DFT results

PBEsol gives Pb2TeSe (P4/mmm) an energy of mixing from PbTe and PbSe in the Fm-3m structure of 34.14 meV/atom.